DFT results

| compound | symmetry | case | method | remark | surface energy [J/m2] |
|---|---|---|---|---|---|
| orthorhombic Hf₈Ni₄N | Imma | (110)-oriented surface, non-spin-polarized | DFT-r2SCAN | perhaps lowered by a distortion | 2.22 |
| tetragonal Y₄Ga₂O | I4/mmm | (103)-oriented surface | DFT-r2SCAN | - | 1.14 |
| orthorhombic TiSnTe₄ | Cmc2₁ | (021)-oriented surface | r²SCAN+rVV10 | - | 0.26 |
| tetragonal ZrPd₆Cu | P4/mmm | (100)-oriented surface | DFT-r2SCAN | - | 1.70 |
| hexagonal Cd₂Ti₃O₈ | P6₃mc | (0001)-oriented surface | DFT-r2SCAN | may be polar | 0.95 |
| orthorhombic Mg₂InPN₄ | Pmn2₁ | (110)-oriented surface | DFT-r2SCAN | - | 1.55 |
| In2SeS | P3m1 | (10-14) surface | r²SCAN+rVV10 | perhaps lowered by a distortion | 0.25 |
| tetragonal CuCdAuSiTe₄ | I4̄ | (114)-oriented surface | r²SCAN+rVV10 | may be polar | 0.51 |
| tetragonal Sc₅SiTe₄ | I4/m | (110)-oriented surface | r²SCAN+rVV10 | - | 0.71 |
| trigonal Ca₉Sn₃O₂ | P3̄m1 | (101̄0)-oriented surface | DFT-r2SCAN | - | 0.85 |
| triclinic Na₄WO₅ | P1̄ | (11̄1)-oriented surface | DFT-r2SCAN | - | 0.60 |
| monoclinic Sr₂BiScO₆ | P2₁/c | (101̄)-oriented surface | DFT-r2SCAN | - | 1.27 |
| tetragonal Ti₂NbBi | P4₂/mmc | (102)-oriented surface | DFT-r2SCAN | - | 1.51 |
| Bi5S7 | C2/m | (201) surface | r²SCAN+rVV10 | - | 0.29 |
| PbBiVO5 | C2/m | (310) surface | DFT-r2SCAN | - | 0.43 |
| tetragonal W₂B | I4/mcm | (312)-oriented surface | DFT-r2SCAN | - | 3.50 |
| cubic Mg₆Cu₁₆Si₇ | Fm3̄m | (110)-oriented surface | DFT-r2SCAN | - | 1.23 |
| tetragonal Ba₅Y₈Mn₄O₂₁ | I4/m | (211)-oriented surface | r²SCAN+U | may be polar | 1.18 |
| Ag2ZnSiS4 | I-4 | (112) surface | r²SCAN+rVV10 | - | 0.71 |
| tetragonal Nd₂Co₂In | P4/mbm | (201)-oriented surface | DFT-r2SCAN | - | 1.07 |
| hexagonal Ni₂Si₃ | P6₃/mmc | (101̄0)-oriented surface, non-spin-polarized | DFT-r2SCAN | - | 1.60 |
| fcc Ca | Fm3̄m | (311)-oriented surface | DFT-r2SCAN | - | 0.56 |
| orthorhombic Sc₃CoSi₂ | Pnma | (001)-oriented surface | DFT-r2SCAN | - | 1.42 |
| CIPS (CuInP₂S₆) | Cc | (113)-oriented surface | DFT-r2SCAN | perhaps lowered by a distortion | 0.29 |